DFT results

- trigonal ordered Sr0.5Ca0.5AuAl [P-3m1, #164]: OFR2 mean density of states in a window of roughly ±0.2 eV centred on EF 0.571 states/eV per atom
- tetragonal Co4Fe2PtNi3 [P4mm, #99]: GGA-PBEsol mean density of states in a window of roughly ±0.2 eV centred on EF 1.102 states/eV per atom, degree of spin polarisation around EF -64.84 %, highest spin moment of any atom 2.741 μ_B